With DFT-HSE06, we obtain for KMnF4 in P21/c a computed bandgap of 3.72 eV.

With r²SCAN+rVV10, we obtain for ScSe in #63 a reflectance trough wavelength of 490 nm and a reflectivity at the bottom of the spectral dip of 14 %.